transition-state theory on optB88-vdW//r2SCAN+rVV10 gives the reaction O-H* + InCp → O-In* + CpH (InCp = (cyclopentadienyl)indium) at a full inhibitor layer of (dimethylamino)trimethylsilane (bound by SiMe3(NMe2) + H* → SiC3H9* + C2H7N; 2.5 per nm²) on amorphous HfO2 with 6.7 OH per 100 Å² of surface (surface cell area 1.19 nm², p = 10 Pa) (remark: not checked against measurements; one patch of a glass that a learned potential made; with estimated vibrations) an Arrhenius activation energy Ea with the adsorbed state as initial state, T = 250 °C of 1.00 eV, a log10 of the first-order rate constant for reaction of the adsorbed species, in s⁻¹, at 250 °C of 2.9, a log10 of the backward rate constant (s⁻¹) at 250 °C of 4.7, an Arrhenius activation energy of the gaseous product's desorption step, 250 °C of 0.48 eV, a 250 °C desorption rate constant of the gaseous product, as log10(k/s⁻¹) of 11.4 and a lg of the reactive collision probability at the surface at 250 °C of -6.5. transition-state theory on optB88-vdW//r2SCAN+rVV10 gives the reaction O-H* + Cu(hfac)2 → O-Cu(hfac)* + Hhfac (Cu(hfac)2 = bis(hexafluoroacetylacetonato)copper) on amorphous SiO2 with 4.1 OH per 100 Å² of surface (surface cell area 2.90 nm², p = 10 Pa) (remark: r2SCAN+rVV10 missed its lab check on sticking probabilities; one patch of a glass that a learned potential made; the slab has a lower form) an Arrhenius activation energy Ea with the adsorbed state as initial state, T = 250 °C of 0.87 eV, a log10 of the first-order rate constant for reaction of the adsorbed species, in s⁻¹, at 250 °C of 3.5 and a lg of the reactive collision probability at the surface at 250 °C of -1.2.